When DyCdGa (space group P-62m) is calculated with r²SCAN (remark: metallic, and in good metals electrons carry most of the heat), the Wiedemann–Franz electronic thermal conductivity at 300 K is 16 W m⁻¹ K⁻¹, the bulk modulus divided by modulus of rigidity is 1.39, the longitudinal wave velocity is 4.14 km/s, the transverse speed of sound is 2.51 km/s, the Debye-averaged speed of sound is 2.77 km/s, the Debye temperature θ_D is 296 K and the theoretical minimum κ_L is 0.65 W m⁻¹ K⁻¹.